Computed values

rhombohedral In1 Mg2 O6 Sb1 (R3), uniaxial strain ε = +1% along [0001] / HSE / E_onset (α = 10 μm⁻¹): 5.151 eV / reflectance at 589 nm: 8.449 % / 589 nm refractive index: 1.820 / Im(ñ) at 589 nm: 0.000 / 193 nm refractive index: 2.060 / Im(ñ) at 193 nm: 0.332